First-principles data

The (110) surface of Ag2BiSbSe4 [Imma] (14.3 Å film) was studied in HSE12s, where its computed minimum vertical band gap equals 1.226 eV.

As substituting for Te (site 1 of 4) in Cd10SSe5Te4 [P1] (1 in 8) was studied in r2SCAN, where its substitutional energy equals 1.42 eV.

Ge substituting for Ga (4-fold site) in MgZnGa4O8 [R3m] (1 in 16) was studied in r2SCAN, where its cell parameter a equals 5.887 Å, its unit-cell edge length c equals 14.41 Å, its mean dopant-site bond length (CN = 4) equals 1.889 Å and its per-atom volume change ΔV/V0 equals 0.822 %.

rhombohedral ZnAuMgBa [R3m] was studied in PBEsol, where its computed bandgap equals 0.00 eV.

Within HSE06, Cs4SnPb3Br12 [I4/m] is found to have a heat of formation of -1.43 eV atom⁻¹.

Tl incorporated on the Hg sublattice in tetragonal Sn2ZnHgSb4 [I-4] (doped with 12.5% thallium) was studied in r2SCAN, where its cell parameter a equals 6.445 Å, its unit-cell edge length c equals 12.88 Å, its mean dopant-site bond length (CN = 4) equals 2.896 Å and its per-atom volume change ΔV/V0 equals 0.694 %.

Within rMS-RPBEl, P incorporated on the Se sublattice in tetragonal CdMgSe2 [P-4m2] (1/16 substitution) is found to have a net spin magnetization integrated over the cell of 1 μB and a maximum spin magnetic moment on a single atom of 0.197 μB.

Within MS1, a (10-11)-oriented film of magnesium diboride (MgB2) (about 11 Å thick, with scandium in place of the outermost magnesium) is found to have an E_vac − EF of 3.60 eV.

Within sX-LDA, trigonal Al3GaAsSb3 (11-20) [P3m1] (d_slab = 4.3 Å) is found to have an E_vac − E_VBM of 5.81 eV.

A neutral H interstitial in CaSb2O4 [C2/m] (28-atom cell, from the pure elements) was studied in HSE06+D3(BJ) (remark: doubtful: it includes the strain energy of another functional's geometry), where its defect formation enthalpy ΔHf equals 1.46 eV.

Within HISS+SOC, a (010)-oriented surface of orthorhombic molybdenum hemicarbide (Mo2C) [Pnnm] (d_slab = 10.4 Å) (remark: doubtful: it includes the strain energy of another functional's geometry) is found to have a γ_surf of 3.36 J m-2.

The (100) surface of Au3Sn2Bi [P21/m] (14.4 Å film) was studied in r2SCAN, where its E_vac − EF equals 4.31 eV.